| Compound | Theory | ΔE vs. initial structure [eV] |
|---|---|---|
| Si: the Si(001) surface with 2 Cl and 1 Si added, structure 2c337a | PBEsol | 0.44 |
| SiC: 4H-SiC with 1 C, 1 O and 1 P added, in charge state −1, structure 0bc8b8 | PBEsol | -6.46 |